Within DFT-PBEsol, Na3ZnCl5 (I4/mcm) is found to have a mh* (harmonic average over directions) of 2.250 mₑ. Within DFT-PBE, orthorhombic LuGaYN3 (Imm2, no. 44) (at a pressure of 12 GPa) (remark: doubtful) is found to have a mh* (harmonic average over directions) of 0.477 mₑ. trigonal AlBiO4 (P3221, no. 154) was studied in DFT-PBEsol (remark: doubtful), where its mh* (harmonic average over directions) equals 7.405 mₑ. trigonal WMoS3Se (P3m1, no. 156) ((0001)-plane biaxial strain: +2.4%, cell clamped out of plane) was studied in PBE+D3(BJ), where its mh* (harmonic average over directions) equals 0.658 mₑ, its ΔE vs. the undeformed cell equals 16.46 meV atom⁻¹ and its average in-plane stress (σxx + σyy)/2 (tensile > 0) equals 6.102 GPa. tetragonal Sr2TiZrO6 (P4/mmm, no. 123) was studied in DFT-PBE (remark: doubtful), where its mh* (harmonic average over directions) equals 1.296 mₑ. Within DFT-PBE, orthorhombic Rb2LiVS4 (Fddd, no. 70) (at the lattice parameters of Cs2LiVS4) is found to have a mh* (harmonic average over directions) of 2.401 mₑ. Within vdW-DF, Sn3SiS4Se4 (P-3m1) (remark: doubtful: the gap is so narrow that the bands may be inverted) is found to have a mh* (harmonic average over directions) of 0.588 mₑ. corundum-type In2O3 (R-3c) was studied in DFT-PBE (remark: doubtful), where its mh* (harmonic average over directions) equals 1.671 mₑ. Within PBE+D3, trigonal CaZn2P2 (P-3m1, no. 164) (under biaxial strain of +0.75% in the (11-20) plane) is found to have a mh* (harmonic average over directions) of 0.227 mₑ, a ΔE vs. the undeformed cell of 0.983 meV atom⁻¹ and an average in-plane stress (σxx + σyy)/2 (tensile > 0) of 1.155 GPa. Within DFT-PBEsol, monoclinic In2GeSiO7 (Cm, no. 8) ((001)-plane biaxial strain: -2.25%, cell clamped out of plane) is found to have a mh* (harmonic average over directions) of 1.978 mₑ and an average in-plane stress (σxx + σyy)/2 (tensile > 0) of -6.640 GPa. 15R-SiC (R3m, no. 160) (under biaxial strain of -0.5% in the (0001) plane) was studied in AM05, where its mh* (harmonic average over directions) equals 0.727 mₑ. Experiment gives unstrained SiC (phase not stated) a hole mass of 1 m_e. Within r²SCAN+rVV10, orthorhombic MgGeN2 (Pna21) (-2% biaxial strain in the (001) plane) is found to have a mh* (harmonic average over directions) of 0.682 mₑ.